Simulation summary

- hydroxylated (0001) surface of wurtzite ZnO with 5.6 bridging OH groups per nm², surface Zn atom (bonded to 4 O; 1.2 Å below the adsorbate-free surface's top heavy atom) beside intact adsorbed trisilylamine, adsorbed at a surface density of 0.92 × 10¹⁴ per cm²: r2SCAN ΔSCF on r2SCAN+rVV10 geometries (remark: its lab check passed, but had no case like this; the slab has an unscreened polarization field; the slab's own field lowers the top's lines by roughly 0.2 eV against the substrate's; at best metastable, as a reacted form is lower; a bond of the surface opens) Zn 2p3/2 binding energy shift relative to the substrate peak 0.55 eV, initial-state component of the Zn 2p3/2 binding energy shift with respect to the substrate line 0.44 eV